First-principles data

The (11-20) surface of Y3Bi2S (P-3m1) (8.4 Å film) was studied in DFT-PBEsol, where its density of states within about 0.2 eV of the Fermi level equals 0.358 states/eV per atom.
Within r²SCAN+D3(BJ)+SOC, a neutral oxygen interstitial in Ba6Ga5N (R-3c) (24-atom cell) (remark: doubtful: the average over energy may be far from the value at the Fermi level itself, and can even change the other way) is found to have a density of states within about 0.4 eV of the Fermi level of 0.340 states/eV per atom.
The neutral zinc vacancy in CdZn2Se3 (I-4m2) (30-atom cell) was studied in DFT-HSE06, where its calculated widest gap near the Fermi level equals 1.978 eV and its calculated gap between filled and empty levels equals 0.000 eV.
Within HISS+SOC, the (100) surface of LaInO (P4/nmm) (6.1 Å film) (remark: doubtful) is found to have a density of states within about 0.2 eV of the Fermi level of 0.350 states/eV per atom.